{"formula": "reconstructed hydroxylated hexagonal La2O3(0001) (OH-terminated) with 2.5 OH/nm² replaced by Cl", "case": "periodic surface cell, 1.20 nm² in area", "xc": "RPBE//r2SCAN+rVV10", "vacuum level offset between the modified and unmodified surfaces (modified minus unmodified), referenced to the bulk-like region of the slab [eV]": 1.23}
{"formula": "CpH adsorbed on Co/Si-terminated CoSi2(110)", "xc": "detailed balance with unit sticking on rev-vdW-DF2", "remark": "this method missed its lab check on binding energies", "log₁₀ of the desorption rate coefficient in s⁻¹ at 200 °C": 2.4, "log₁₀ of the desorption rate coefficient in s⁻¹ at 300 °C": 5.2, "log₁₀ of the desorption rate coefficient in s⁻¹ at 400 °C": 7.2}
{"formula": "zincblende gallium arsenide", "case": "substitutional beryllium impurity at the gallium site (Be_Ga), defects of charge -1 at 1 × 10²⁰ cm⁻³, no scattering by free electrons or holes", "xc": "PBEsol (partly with r2SCAN force constants) + T-matrix and Boltzmann transport", "remark": "the same calculation in r2SCAN missed its lab check on dopants that give free carriers; the defect's scattering is probably a little low", "LTC at 300 K with the defect modelled solely by changes in interatomic force constants [W/(m K)]": 33.1}
{"formula": "gaseous WFCl", "case": "name: chlorofluorotungsten", "xc": "ωB97M-V//ωB97X-D3(BJ)", "remark": "the singlet is spin-contaminated, so the true gap is probably about twice this; a ground state's spin is unsure", "ΔE(triplet → singlet) excluding zero-point energy [eV]": 0.35}